Simulation summary

LDA+SOC predicts that the (100) facet of tetragonal SrPdMnGe2 in I-4m2, no. 119 (film thickness 4.3 Å) has a work function of 3.6 eV. hybrid DFT (HSE06) predicts that the (001) facet of orthorhombic ScZnIn2 in Cmcm, no. 63 (film thickness 12.4 Å) (remark: doubtful: it includes the strain energy of another functional's geometry) has a surface energy of 0.9 J/m². hybrid DFT (HSE06) gives neutral He_{i} in trigonal CaBi2O6 in P-31m, no. 162 (simulation box of 27 atoms) a calculated widest gap near the Fermi level of 2.676 eV and a calculated gap between filled and empty levels of 2.676 eV. PET-OMat-S (machine-learned potential) gives a neutral N vacancy in V2ZnN in R-3m (28-atom cell, from the pure elements) a defect formation energy of 2.9 eV.